First-principles data

[DFT (r2SCAN)] Cr-Ga compound Cr2Ga in I4/mmm, (110) surface plane: surface formation energy = 1.58 J m-2